We ran PBEsol+D3 on Ba3PbO4 [P4mm] (remark: doubtful: it includes the strain energy of another functional's geometry) and found that its E_mix (ref. PbO and BaO, both P4/nmm) is -21.05 meV per atom.